## trigonal Ge₂S₃Se [P3̄m1]
r2SCAN results
remark: doubtful: it includes the strain energy of another functional's geometry
E_form: -0.24 eV per atom

## ZrNbCO [P4/mmm]
SCAN+rVV10 results
E_form: -1.61 eV per atom

## Ti3HfAl2C2 [P3m1]
r2SCAN results
E_form: -0.80 eV per atom

## HfZrTa2Si2 [Fmm2]
PET-MAD-S 1.6 (machine-learned potential) results
E_form: -0.71 eV per atom

## tetragonal AlGa₂Rh₃ [P4/mmm]
HSE06 results
E_form: -1.07 eV per atom

## ZrTi3C4 [I4/mmm]
SevenNet-l3i5 (machine-learned potential) results
E_form: -0.84 eV per atom

## Na3SbS4 [I-43m]
PBEsol results
E_form: -0.78 eV per atom

## Hg3WN4 [I-42m]
PBEsol results
E_form: 0.48 eV per atom

## rhombohedral Ag₃Na₃Sb₂ [R3̄m]
r²SCAN+rVV10 results
remark: doubtful: it includes the strain energy of another functional's geometry
E_form: -0.30 eV per atom

## cubic InIrTiBa [F4̄3m]
N12 results
E_form: 0.23 eV per atom

## tetragonal NbTaTi₂Ge₂ [P4̄m2]
PBEsol results
E_form: -0.52 eV per atom

## orthorhombic Rh₅WMo₂ [Amm2]
r²SCAN+SOC results
E_form: -0.21 eV per atom

## orthorhombic Al₄NiCuTa₄ [Amm2]
PET-OMat-S (machine-learned potential) results
E_form: -0.26 eV per atom

## trigonal NiSbTe [P3m1]
BEEF-vdW results
E_form: -0.17 eV per atom

## rhombohedral Ga₃InAsP₃ [R3m]
OFR2 results
remark: doubtful: it includes the strain energy of another functional's geometry
E_form: -0.38 eV per atom

## monoclinic ZrHf₂Y₃P₆ [C2/m]
r2SCAN results
E_form: -1.67 eV per atom

## tetragonal Ga₄NAs₂P [I4̄2m]
PET-OMat-S (machine-learned potential) results
E_form: -0.27 eV per atom

## BiSb [R3m]
HSE06 results
E_form: -0.01 eV per atom

## HfZr3O8 [C222]
WC results
E_form: -3.58 eV per atom

## rhombohedral TlHgAs₃O₆ [R3]
r²SCAN+rVV10 results
E_form: -1.04 eV per atom

## orthorhombic Hf₂Br₅Cl [Amm2]
rSCAN results
remark: doubtful: it includes the strain energy of another functional's geometry
E_form: -1.70 eV per atom

## rhombohedral CdCaO₂ [R3̄m]
LDA results
E_form: -2.31 eV per atom

## Ga4AlAs2Bi3 [Imm2]
HSE06 results
E_form: -0.18 eV per atom

## monoclinic HgMgTe₂ [Cm]
HSE06 results
E_form: -0.65 eV per atom